Simulation summary

r2SCAN+rVV10 with HSE06 band edges predicts that F-43m ScPtSb(110) on Pnnm InS(100) has a valence-band offset (ScPtSb minus InS) of 2.13 eV and a conduction-band offset (ScPtSb minus InS) of 1.02 eV.
r2SCAN+rVV10 predicts that a film of cubic InAs(110) on tetragonal CdGeAs₂(101) has an interfacial work of separation of 0.663 J/m², a smallest cross-interface atomic separation of 2.57 angstrom and an interfacial dipole energy of -0.0978 eV.
r2SCAN+rVV10 with HSE06 band edges predicts that γ-Ca₂GeO₄(100) deposited on monoclinic La₂SiO₅(100) has a valence-band offset (Ca₂GeO₄ minus La₂SiO₅) of -0.385 eV and a conduction-band offset (Ca₂GeO₄ minus La₂SiO₅) of -1.17 eV.
r2SCAN+rVV10 with HSE06 band edges predicts that 1L-GaGeTe/1L-PtSeTe (remark: this method failed a lab check: barrier for holes) has a valence-band offset (PtSeTe minus GaGeTe) of 0.532 eV.
r2SCAN+rVV10 predicts that Fm-3m LuN(100) on Pm-3m Ca3SnO(100) has an interfacial work of separation of 1.21 J/m², a smallest cross-interface atomic separation of 2.18 angstrom and an interfacial dipole energy of 0.521 eV.
r2SCAN+rVV10 gives a film of Cu3Au-type VIr₃(110) on loellingite FeAs₂(010), fit 2 (remark: this method failed a lab check: work of separation) an interfacial work of separation of 2.98 J/m².
r2SCAN+rVV10 gives a film of antiperovskite Ti₃AlC(100) on cubic BaZrO₃(100) a smallest cross-interface atomic separation of 2.08 angstrom and an interfacial dipole energy of 1.52 eV.
r2SCAN+rVV10 with HSE06 band edges gives 1L-MgPSe₃/1L-InSe a conduction-band offset (MgPSe₃ minus InSe) of 0.508 eV.
r²SCAN gives As₂CuU [#129] a formation energy of -0.68 eV per atom.
r²SCAN predicts that Os in contact with InAlAs₂(110) has a γ_int of 1.54 J/m².
r2SCAN+rVV10 with HSE06 band edges gives a cubic ScAl₃(100) contact to tetragonal ZnF₂(110) (remark: this method failed a lab check: a barrier's change between two metals on one substrate) a Schottky barrier Φn of 1.18 eV and a Schottky barrier Φp of 4.97 eV.
r2SCAN+rVV10 with HSE06 band edges predicts that 1L-In2Se3-tet/1L-SnSb₂Te₄ (remark: this method failed a lab check: barrier for holes) has a valence-band offset (SnSb₂Te₄ minus In₂Se₃-tet) of 0.490 eV.